* thermal atomic layer deposition of CoSi2 on the Co/Si-terminated CoSi2(110) surface using Co(iPr-DAD)2 followed by Si2H6, doses: 10 Pa for 2 s then 100 Pa for 10 s, with 5 s purges, iPr-dad: 1,4-diisopropyl-1,4-diazabutadiene: a mean-field microkinetic model on rev-vdW-DF2 (worse than guessing on published processes) (remark: this model missed its lab check; the model has no sink for the precursor's carbon, so any that stays limits growth; no growth of CoSi2, with solid Si3N4 favoured; that may be false, as this functional puts deposition too far uphill; not yet steady) net Co gain per ALD cycle at a substrate temperature of 100 °C 0.00 atoms/nm², net Si gain per ALD cycle at a substrate temperature of 100 °C 0.0094 atoms/nm²